BrIRb in C2/m by DFT (r2SCAN) → static relative permittivity 8.3
MgZn4SeTe4 in Imm2, +2.4% uniaxial strain along [001] by DFT-PBEsol (remark: doubtful) → static relative permittivity 10.9
CdHgZn2S4 in Cm, +1.5% uniaxial strain along [010], other dimensions held by DFT (r2SCAN) → static relative permittivity 11.5
La2GaCu3O6 in C2/m by DFT-PBEsol (remark: doubtful: it relaxed to a cell whose proportions differ from the given one's by over 8%) → static relative permittivity 14.5
MgO₄Se in I4̄, -0.75% biaxial strain in the (001) plane by DFT-PBEsol → static relative permittivity 3.8
BaGaScTe₄ in P4̄2m, on the lattice of BaAlGaTe4 by DFT (r2SCAN) → static relative permittivity 10.2
Rb2ThPbSeS3 in Pm, on the lattice of K2ThPbSeS3 by DFT (r2SCAN) → static relative permittivity 16.0
moganite (O₂Si), -1.5% biaxial strain in the (100) plane by DFT-PBEsol → static relative permittivity 4.7 [measured: unstrained O2Si (amorphous): static permittivity = 3.9 (298 K)]
B5P2AsBi2 in C2, at 10 GPa by DFT-PBEsol → static relative permittivity 13.2
TlAsF6 in R-3 by DFT (r2SCAN) → static relative permittivity 9.0
CsKNa2Se2 in P4mm by DFT-PBEsol → static relative permittivity 10.0
KSbTe₂ in R3̄m by DFT-PBEsol (remark: doubtful) → static relative permittivity 36.7
Br₆K₃Lu in R3 by DFT (r2SCAN) → static relative permittivity 5.5
Br₆Cs₂Zr in P3̄m1 by DFT-PBEsol → static relative permittivity 8.8
LiRhSe₂ in R3m by DFT-PBEsol (remark: doubtful) → static relative permittivity 15.3
Cd2Zn2SSe3 in P3m1 by DFT-PBEsol (remark: doubtful) → static relative permittivity 10.4
T-NbO₄Y, +1.6% biaxial strain in the (001) plane by DFT-PBEsol → static relative permittivity 20.4
alpha-O₂Te in P4₁2₁2, -1.2% uniaxial strain along [100] by DFT (r2SCAN) → static relative permittivity 21.1 [measured: unstrained O2Te (P41212): static permittivity = 23.44 (single crystal)]
CdZnSnSe4 in I-4, +1% biaxial strain in the (001) plane by DFT (r2SCAN) → static relative permittivity 10.5
AgCuSc₂Se₄ in I4̄2m, +1.5% uniaxial strain along [001] by DFT (r2SCAN) → static relative permittivity 9.9
Nb₂O₆Sr in Pbam by DFT-PBEsol → static relative permittivity 53.3 [measured: Nb2O6Sr (P21/c): static permittivity = 20.1 (ceramic, at microwave frequency)]
GaLi₂S₄Sc in I4̄ by DFT (r2SCAN) → static relative permittivity 7.5
Ba₂BeN₂ in I4/mmm, +1.5% uniaxial strain along [100] by DFT-PBEsol (remark: doubtful) → static relative permittivity 48.4
Be₄S₇SeZn₄ in P3m1 by DFT (r2SCAN) → static relative permittivity 8.0